When an unsupported (101) nanosheet comprising 7 cationic layers of m-ZrO2 (P21/c) (bare) is calculated with r²SCAN+rVV10 (remark: not checked against measurements), the average metal–oxygen bond distance for surface O bonded to 2 cations is 1.99 angstrom, the average Bader charge on surface O atoms bonded to 2 cations is -1.27 e, the average metal–oxygen bond distance for surface O bonded to 3 cations is 2.14 angstrom, the average Bader charge on surface O atoms bonded to 3 cations is -1.32 e, the average metal–oxygen bond distance for surface O bonded to 4 cations is 2.19 angstrom and the average Bader charge on surface O atoms bonded to 4 cations is -1.37 e.
When a Pca2_1 Hf0.5Zr0.5O2 (001) slab in vacuum (6 cation layers) (polar axis c, Hf and Zr in alternate planes, with 1 H2O taken up on each face and 1 × (H⁺ taken off on the positive face and H⁺ added on the negative face) per 26 Å² cell) is calculated with r²SCAN+rVV10 (remark: not checked against measurements), the ⟨dM–O⟩ for μ_2-O at the positive polar surface is 2.00 angstrom, the average Bader charge on O atoms bonded to 2 cations at the positively polarized surface is -1.29 e, the ⟨dM–O⟩ for μ_4-O at the positive polar surface is 2.21 angstrom, the average Bader charge on O atoms bonded to 4 cations at the positively polarized surface is -1.36 e, the average M–(μ_2-OH) bond length at the P+ surface is 2.24 angstrom and the average Bader charge qB of OH bridging 2 cations on the positively polarised face is -0.71 e.
When an unsupported (010) nanosheet comprising 8 cationic layers of m-HfO2 (P21/c) (bare) is calculated with r²SCAN+rVV10 (remark: not checked against measurements), the average metal–oxygen bond distance for surface O bonded to 2 cations is 1.98 angstrom, the average Bader charge on surface O atoms bonded to 2 cations is -1.24 e, the average metal–oxygen bond distance for surface O bonded to 4 cations is 2.22 angstrom and the average Bader charge on surface O atoms bonded to 4 cations is -1.37 e.